Task: estimate the r2SCAN+rVV10 result for InSiPS$_{2}$ (C222$_{1}$).
Answer: volume 22.7 Å³/atom

Task: estimate the r2SCAN+rVV10 result for V2Bi (I4/mmm).
Answer: volume 19.2 Å³/atom

Q: What does r2SCAN+rVV10 give for Bi2B9S9 (P-3m1)?
A: The volume is 17.3 Å³/atom.

Task: estimate the r2SCAN result for Ca3ZrO5 (C2/m).
Answer: volume 14.9 Å³/atom

Q: What does r2SCAN give for Ca3Y2Sb4 (Pc)?
A: The volume is 30.1 Å³/atom.

Q: What does r2SCAN+rVV10 give for Sb4Te3Se3 (Cm)?
A: The volume is 30.1 Å³/atom.

Q: What does r2SCAN give for Mg4HgO5 (R-3m)?
A: The volume is 10.7 Å³/atom.

Task: estimate the r2SCAN result for TlFeO2 (P63mc, No. 186).
Answer: volume 18.8 Å³/atom